Calculated properties

1. α-cristobalite SiO2(101) with 4.9 single silanols per nm², reaction O-Sb(OEt)2* → O-Sb(OH)(OEt)* + CH2=CH2 (alkene elimination; following O-H* + Sb(OEt)3 → O-Sb(OEt)2* + EtOH; the grafted Sb is bonded to one O of the surface), 1.63 nm² cell: transition-state theory on HSE06-D3(BJ)//r2SCAN+rVV10 (remark: not checked against measurements) base-10 logarithm of the barrier-crossing rate constant in s⁻¹ at 100 °C -17.0, base-10 logarithm of the barrier-crossing rate constant in s⁻¹ at 200 °C -10.7, base-10 logarithm of the barrier-crossing rate constant in s⁻¹ at 300 °C -6.5, base-10 logarithm of the barrier-crossing rate constant in s⁻¹ at 400 °C -3.6
2. gaseous La(NEtMe)2(OH), name: bis(ethylmethylamido)(hydroxo)lanthanum: G0W0@ωB97X-D3(BJ)//ωB97X-D3(BJ) (remark: not checked against measurements) binding energy of occupied level 7, counted from the highest, with levels of like energy grouped 12.3 eV, binding energy of occupied level 8, counted from the highest, with levels of like energy grouped 13.2 eV, binding energy of occupied level 9, counted from the highest, with levels of like energy grouped 14.1 eV, binding energy of occupied level 10, counted from the highest, with levels of like energy grouped 14.2 eV, binding energy of occupied level 11, counted from the highest, with levels of like energy grouped 14.4 eV, binding energy of occupied level 12, counted from the highest, with levels of like energy grouped 15.1 eV
3. added rhodium atom in amorphous SiO2 of normal density made by bond switching, charge 0, mean over cells: r2SCAN (remark: the glass is a bond-switching model) Bader net charge qB of Rh at the initial site of the migration path 0.02 e, net spin moment at the start of migration 1 Bohr magnetons, dNN(Rh) in the initial state of migration 1.99 angstrom, deformation energy of the glass, initial site of the hop 3.19 eV
4. the reaction SiH2I2* → SiHI2* + H* on Si-terminated C54-TiSi2(111) precovered with 3.9 (Cp) per nm², 1.82 nm² cell: r2SCAN+rVV10//rev-vdW-DF2 (remark: the same calculation in rev-vdW-DF2 missed its lab check on clean surfaces' barriers; the layer has a lower arrangement that the search missed; the layer rearranges into a higher form than its reference, and a lower one may exist; any barrier to entering the layer is left out; only an estimate, as no saddle converged) energy of the activated complex relative to the reactant in the gas phase 0.71 eV